DFT results

hybrid DFT (HSE06) gives an iodine-for-selenium substitution (site 3 of 3) in CdZn2Se3 (#9) (1 out of 18) a computed maximum bandgap in the neighbourhood of the Fermi energy of 1.827 eV and a computed HOMO-LUMO gap of 0.000 eV.
HSE06+D3(BJ) gives a zinc-for-arsenic substitution in AsSBr (#11) (1 out of 8) a computed maximum bandgap in the neighbourhood of the Fermi energy of 1.941 eV and a computed HOMO-LUMO gap of 0.000 eV. Experiment gives undoped AsSBr (phase not stated) a band gap of 2.5 eV (temperature dependence of conductivity).